the interface of In<sub>0.25</sub>Ga<sub>0.75</sub>As<sub>0.75</sub>Sb<sub>0.25</sub> with Al<sub>0.375</sub>Ga<sub>0.625</sub>As<sub>0.5</sub>Sb<sub>0.5</sub>, pseudomorphic on InP(001) was studied in HSE06 + SOC, where its ΔE<sub>c</sub> (Al<sub>0.375</sub>Ga<sub>0.625</sub>As<sub>0.5</sub>Sb<sub>0.5</sub> relative to In<sub>0.25</sub>Ga<sub>0.75</sub>As<sub>0.75</sub>Sb<sub>0.25</sub>) equals 0.590 eV, its ΔE<sub>v</sub> (In<sub>0.25</sub>Ga<sub>0.75</sub>As<sub>0.75</sub>Sb<sub>0.25</sub> relative to Al<sub>0.375</sub>Ga<sub>0.625</sub>As<sub>0.5</sub>Sb<sub>0.5</sub>) equals 0.0788 eV, its theoretical E<sub>g</sub>(In<sub>0.25</sub>Ga<sub>0.75</sub>As<sub>0.75</sub>Sb<sub>0.25</sub>) equals 0.534 eV and its theoretical E<sub>g</sub>(Al<sub>0.375</sub>Ga<sub>0.625</sub>As<sub>0.5</sub>Sb<sub>0.5</sub>) equals 1.20 eV.
Al0.1875Ga0.8125N/In0.125Al0.75Ga0.125N on Al0.1875Ga0.8125N(0001) was studied in HSE06 + SOC, where its ΔE<sub>c</sub> (In<sub>0.125</sub>Al<sub>0.75</sub>Ga<sub>0.125</sub>N relative to Al<sub>0.1875</sub>Ga<sub>0.8125</sub>N) equals 0.278 eV, its theoretical E<sub>g</sub>(Al<sub>0.1875</sub>Ga<sub>0.8125</sub>N) equals 3.60 eV and its theoretical E<sub>g</sub>(In<sub>0.125</sub>Al<sub>0.75</sub>Ga<sub>0.125</sub>N) equals 4.10 eV.